First-principles data

r2SCAN+rVV10 gives Cu(OH)F (P21/c) an elastic constant (C44) of 41.5 GPa, an elastic constant (C55) of 28.3 GPa, an elastic constant (C66) of 15.3 GPa, an elastic constant (C15) of 18.8 GPa, an elastic constant (C25) of -2.1 GPa and an elastic constant (C35) of -14.5 GPa. r²SCAN gives triclinic Al2MgO16Si6 (P1, #1) an elastic constant (C45) of -1.5 GPa, an elastic constant (C46) of -1.6 GPa and an elastic constant (C56) of 4.5 GPa.